{"compound": "Fe2TlNaBr8", "space_group": "C2/m, no. 12", "method": "r2SCAN+U+rVV10", "effective hole mass parallel to b [mₑ]": 4.4, "hole effective mass at 10° from the a axis [mₑ]": 6.2, "hole effective mass at 10° from the c* axis [mₑ]": 20}
{"compound": "CsSrTaO4", "space_group": "P21/m", "method": "DFT-r2SCAN", "effective hole mass parallel to b [mₑ]": 2.0}